La_Hf at the 180° domain wall on (100) in polar orthorhombic HfO2 (space group Pca2_1), same tetragonal distortion in both domains, no polar-layer offset, q = -1, defect at nonpolar parent coordinates (0, 0, 0), 51 Å² of DW per defect | r²SCAN on r²SCAN+rVV10 geometries (remark: not checked against measurements; the wall slides freely from some places; the fixed cell favours places midway through a step; uncorrected for its images' field, which can attract the wall) | defect-to-DW binding energy (positive means attraction): 0.185 eV
the gas-phase dissociation InMe3(NMe3)⁺ → InMe3⁺ + NMe3 | ωB97M-V//ωB97X-D3(BJ) (remark: not checked against measurements) | energy change on dissociation at 0 K: 1.51 eV
non-crystalline In–Ga–Zn oxide with [In]:[Ga]:[Zn] = 5:1:3, In atom (bonded to 5 O; 2.95 Å from the defect) at an O vacancy (charge 0; the missing O was bonded to 3 In; nearest metals In at 2.0 Å, Zn at 2.2 Å, In at 2.4 Å, In at 2.5 Å and In at 2.9 Å) | r²SCAN (remark: such values missed their lab check, which had only other elements; a learned potential made the glass; the structure isn't a minimum in HSE06; it may ionize in a larger cell) | quadrupole coupling constant C_Q of ¹¹⁵In: 249 MHz | electric field gradient asymmetry parameter: 0.80
nitrogen substituting for oxygen in amorphous indium gallium zinc oxide (In:Ga:Zn = 1:4:1), O site, d(O–Ga) = 1.85, 1.90, 2.13 Å and d(O–Zn) = 2.20 Å in the defect-free cell | DD-PBE0 (remark: a learned potential made the glass; not checked against measurements, and a related check on crystals missed; a single hole may be bound too weakly; one site in one model; includes a lasting rearrangement of the glass) | correlation energy U: -0.44 eV
anatase TiO2 with 2 B for Ti and 1 O vacancy in 8 formula units, lowest arrangement found, stress-free, space group P1, the ideal anatase cell's axes a ≤ b | LDA (remark: not checked against measurements; the anatase cell is probably only metastable; includes local shifts around the defects) | polar displacement parallel to a averaged over titanium sites: 0.064 Å | polar displacement parallel to b averaged over titanium sites: 0.025 Å | mean Ti polar displacement along the c axis: 0.103 Å | formal-charge ionic polarization: 31.5 μC cm⁻²
Ti–Mn pair (neutral atoms, isolated), lowest-energy electronic solution found, vs. two non-interacting atoms | scalar-relativistic PBE0 (remark: not checked against measurements) | energy relative to the separated atoms at R = 0.5 Å: 1026.5 eV | energy relative to the separated atoms at R = 0.6 Å: 527.3 eV | energy relative to the separated atoms at R = 0.7 Å: 278.7 eV | energy relative to the separated atoms at R = 0.8 Å: 153.2 eV | energy relative to the separated atoms at R = 0.9 Å: 87.06 eV | energy relative to the separated atoms at R = 1 Å: 49.83 eV
Ba–Pb pair (neutral atoms, isolated), lowest-energy electronic solution found, vs. two non-interacting atoms | scalar-relativistic Hartree-Fock (remark: not checked against measurements) | energy relative to the separated atoms at R = 0.9 Å: 625.7 eV | energy relative to the separated atoms at R = 1 Å: 401.7 eV | energy relative to the separated atoms at R = 1.1 Å: 262.7 eV
amorphous In-Zn-O with In:Zn = 1:1, In atom (bonded to 5 O; to 6 O without the defect; 2.31 Å from the defect) at an O vacancy holding one H (charge -1; as H on metal; the missing O was bonded to 3 In and 1 Zn; nearest metals In at 1.7 Å, In at 2.3 Å, In at 2.5 Å, In at 2.5 Å and Zn at 3.5 Å) | r²SCAN (remark: not checked against measurements; a learned potential made the glass; it may ionize in a larger cell; metals trap two of the electrons, and in HSE06 such forms are almost never as stable as charge +1; without the cell's charged background, about 0.2 eV higher per unit of positive charge; with the core hole its sign may differ) | In 1s XPS binding energy shift (initial-state approximation) referenced to the mean of all In sites in the defect-free film: 0.38 eV | initial-state In 1s core-level shift (CLS) from the same atom's binding energy in the pristine structure: 0.52 eV
interstitial H in amorphous In-Ga-Zn oxide (In:Ga:Zn = 1:3:6) | r²SCAN (remark: a learned potential made the glass; not checked against measurements; some of its traps are shallow in r2SCAN, and may ionise in a larger cell) | standard deviation across sites of the energy of a hydroxyl next to two trapped electrons relative to the hydride in charge state -1: 0.39 eV
InGaZnO4 [P2/m], complex formed by a vacancy on the indium sublattice and a tin dopant on an indium site, Ga and Zn ordered in rows, charge -1, spin 1/2, on the In site with 6 O at a mean 2.19 Å and the In site with 6 O at a mean 2.19 Å, about C1 symmetry, nucleus: In with 6 O at 2.14 to 2.22 Å, 5.07 Å from the atom with the most spin | DD-PBE0 on HSE06 geometries (remark: the sign means little, as η is near 1) | NQCC of ¹¹⁵In: 157 MHz
clean (100)-oriented TiN surface, N atom (bonded to H and 2 C) of intact adsorbed imidazole, surface concentration Γ = 0.86 nm⁻² | r²SCAN ΔSCF on r²SCAN+rVV10 geometries (remark: its lab check passed, but had no case like this; the hole is probably overscreened in this small cell; a charge-transfer final state, so the main line may lie higher) | nitrogen 1s electron binding energy below the Fermi level after calibration against a single experimental peak: 401.97 eV | N 1s BE shift from the substrate signal: 4.75 eV | core-hole screening contribution to the N 1s BE shift relative to the substrate signal: 0.96 eV
V–La pair (neutral atoms, isolated), lowest state found, head-on (180° c.m. scattering), c.m. energies | scalar-relativistic LDA (remark: not checked against measurements) | classical turning point at 1000 eV: 0.610 Å | classical turning point at 3000 eV: 0.4373 Å
ZrO2 [P4_2/nmc], nitrogen dopant on an oxygen site | DD-RSH-CAM (remark: this charge state isn't settled) | nearest-neighbor N-O distance (charge state +1): 1.45 Å | displacement of N from the lattice site in charge state +1: 0.05 Å | nearest-neighbor N-Zr distance (charge state -1): 2.05 Å | displacement of N from the lattice site in charge state -1: 0.11 Å
a free-standing (001) film of 6 cation layers cut from polar orthorhombic (Pca21) Hf0.5Zr0.5O2, polar axis c, Hf and Zr in alternate planes, with 1 × (O²⁻ added on the positive face and O²⁻ taken off on the negative face) per 26 Å² cell, faces named by its polarization as cut | r²SCAN+rVV10 (remark: not checked against measurements; the film left that phase as it relaxed, and what it became depends on the search) | eff. coordination no., cation layer 1 from the positive-polarization side: 4.9 | eff. coordination no., cation layer 2 from the positive-polarization side: 6.4 | eff. coordination no., cation layer 3 from the positive-polarization side: 6.6 | eff. coordination no., cation layer 4 from the positive-polarization side: 6.6 | eff. coordination no., cation layer 5 from the positive-polarization side: 6.4 | eff. coordination no., cation layer 6 from the positive-polarization side: 4.9
P21/c monoclinic phase of ZrO2 with In dopants on 3.12% of cation sites and Nb co-dopants on 3.12%, zero external stress, random alloy modelled by one Zr30InNbO64 SQS | r²SCAN | one third of the trace of the static dielectric tensor at fixed strain: 20.5 | lowest principal clamped static permittivity ε^S: 16.7 | median principal value of the static relative permittivity tensor, constant strain: 21.4 | largest principal static εr at constant strain: 23.2
single Ru atom adsorbed on Ta(100) | transition-state theory on RPBE with r²SCAN+rVV10's prefactor (remark: the same calculation in r2SCAN+rVV10 missed its lab check on barriers) | surface-diffusion hop rate per path, lowest-barrier direction, 25 °C: 8.1e-20 s⁻¹ | surface-diffusion hop rate per path, lowest-barrier direction, 100 °C: 1.8e-13 s⁻¹ | surface-diffusion hop rate per path, lowest-barrier direction, 250 °C: 3.1e-06 s⁻¹ | surface-diffusion hop rate per path, lowest-barrier direction, 400 °C: 0.032 s⁻¹
dissociative electron ionisation of an isolated SiFI molecule giving neutral SiF, I⁺ and 2 outgoing electrons | B2GP-PLYP-D3(BJ)//ωB97X-D3(BJ) (remark: not checked against measurements) | 0 K thermochemical threshold energy: 13.33 eV
reaction H2* + F* → HF* + H* on Ru/Si-terminated CsCl-type RuSi(110) | rev-vdW-DF2 | TS bond distance of the cleaving H–H bond: 0.94 Å | dTS(H-F), forming bond: 1.42 Å | magnitude of the imaginary frequency at the transition state in the rigid-slab approximation: 564 cm⁻¹ | Bader charge on the adsorbate in the transition state (net): -0.54 e | change in forward activation energy on including zero-point energy: -0.04 eV
amorphous SiO2 with 4.1 OH per nm², Hf atom (bonded to 4 Br, and to 2 O of the surface) of intact adsorbed HfBr4, coverage 0.69 per nm² | r²SCAN+rVV10 (remark: one small patch, and a learned potential made the glass; the surface is metastable, as it has a lower form) | length of the shortest hafnium–bromine bond: 2.47 Å | Hf-Br bond length (max): 2.60 Å | shortest adsorbate–surface Hf–O distance: 2.32 Å | longest adsorbate–surface Hf–O bond: 2.33 Å | vertical offset Δz from the highest non-H atom of the pre-adsorption surface: 0.7 Å
h-BN-like GaN with 6.25% B substitution on the cation sublattice, layers constrained to be planar, zero external stress, random alloy modelled by one Ga45B3N48 SQS | HSE06 on r²SCAN+rVV10 geometries (remark: not checked against measurements) | relative energy with respect to the wurtzite phase: 449.5 meV per formula unit
gaseous Si(SiMe3)Cl2, name: dichloro(trimethylsilyl)silicon | binary-encounter-Bethe (BEB) theory on Hartree-Fock orbitals with an ωB97M-V threshold (remark: not checked against measurements) | σ_ion (total, electron impact, 50 eV): 20.1 Å² | σ_ion (total, electron impact, 70 eV): 21.0 Å² | σ_ion (total, electron impact, 100 eV): 20.0 Å² | σ_ion (total, electron impact, 200 eV): 15.4 Å² | σ_ion (total, electron impact, 500 eV): 8.78 Å² | σ_ion (total, electron impact, 1000 eV): 5.25 Å²
Ru–Sn pair (neutral atoms, isolated), lowest-energy electronic solution found, vs. two non-interacting atoms | scalar-relativistic r²SCAN (remark: not checked against measurements) | energy relative to the separated atoms at R = 0.35 Å: 8563.5 eV | energy relative to the separated atoms at R = 0.4 Å: 5884.4 eV | energy relative to the separated atoms at R = 0.45 Å: 4229.7 eV | energy relative to the separated atoms at R = 0.5 Å: 3140.0 eV | energy relative to the separated atoms at R = 0.6 Å: 1797.6 eV | energy relative to the separated atoms at R = 0.7 Å: 1029.0 eV
reaction Cu(Cp)* + H* → Cu* + CpH* on Cu(111) | r²SCAN+rVV10//rev-vdW-DF2 (remark: this method puts whole depositions too far uphill) | surface reaction energy ΔE, each adsorbate in its own cell: 0.73 eV
CH2N(ads) → CH2(ads) + N(ads) on Si-terminated Mo5Si3(110) | rev-vdW-DF2 (remark: this method missed its lab check) | activation energy (Ea) relative to the adsorbed reactant state: 1.43 eV
the gas-phase reaction Co(SiH3)(CO)4 → Co(SiH3)(CO)3 + CO | r²SCAN-D4//PBE0-D3(BJ) (remark: this method missed its lab check) | bond dissociation enthalpy at 298 K: 168.5 kJ mol⁻¹
amorphous In-Ga-Zn oxide (In:Ga:Zn = 5:1:6), Zn atom (bonded to 5 O; 3.00 Å from the defect) at interstitial H (charge -1; as H on metal; nearest metals Zn at 1.6 Å, In at 2.0 Å, Zn at 3.0 Å, Ga at 3.1 Å and Zn at 3.2 Å) | r²SCAN (remark: such values missed their lab check; a learned potential made the glass; usually not the lowest form at this charge) | C_Q (e²qQ/h) of ⁶⁷Zn: -12.7 MHz | electric field gradient asymmetry parameter: 0.32
Mn at the (11-23)[1-100] symmetric tilt boundary in hexagonal close-packed Ru, sitting substitutionally on Ru positions, solute excess counted as 3.63 solute atoms per nm² | LDA + Landauer transport (remark: the same calculation in r2SCAN missed its lab check on pure metals' clean boundaries; what a magnetic solute adds depends strongly on the functional; may not be converged) | specific resistance for spin-up electrons: 1.22 fΩ m² | RA_↓: 1.28 fΩ m²
the gas-phase dissociative electron attachment e⁻ + MnO2Cl → MnOCl⁻ + O | CCSD(T)//ωB97X-D3(BJ) (remark: not checked against measurements; some of this molecule's thresholds have a large triples correction; a ground state's spin is unsure; spin-contaminated) | 0 K thermochemical threshold energy: 1.41 eV
non-crystalline In–Ga–Zn oxide with [In]:[Ga]:[Zn] = 1:1:2, O atom (bonded to 2 Ga and 1 Zn at 1.81 to 2.03 Å), undefected host, quenched structure no. 1 | LAK on r²SCAN geometries (remark: such values missed their lab check; a learned potential made the glass) | NQCC C_Q for ¹⁷O: 5.08 MHz
amorphous TiO2 slab with a coverage of 4.1 OH nm⁻², holding the O-Ru(PhEt)(Et-chd·H)* complex from addition of Ru(PhEt)(Et-chd) to O-H*, reaction Ru(PhEt)(Et-chd·H)* + H2 → RuH(PhEt)(Et-chd·H)* + H* (with that H on an atom that held the fragment), 1.46 nm² of surface per supercell | rev-vdW-DF2//r²SCAN+rVV10 (remark: not checked against measurements; a lower path may exist; one patch of a glass that a learned potential made; the precursor's own reaction is doubtful) | reaction barrier from the adsorbed state: 1.17 eV | TS energy relative to separated reactants: 1.08 eV
amorphous In-Zn-O with In:Zn = 1:2, O atom (bonded to 3 In and 1 Zn at 2.03 to 2.34 Å), undefected host, quenched structure no. 1 | r²SCAN with semicore states (remark: such values missed their lab check; a learned potential made the glass) | NQCC C_Q for ¹⁷O: 2.38 MHz
gaseous MoCpCl, name: chloro(cyclopentadienyl)molybdenum | ωB97M-V//ωB97X-D3(BJ) (remark: the singlet is spin-contaminated, so the true gap is probably about twice this) | relative electronic energy of the singlet (triplet = 0): 0.23 eV